Computed values

Calculations on AgCu2TaS4 in P-42m with r2SCANh yield an electronic permittivity of 4.95, a lowest optical vibration at Γ of 55 cm⁻¹ and a highest vibration at Γ, with the longitudinal shift of 422 cm⁻¹.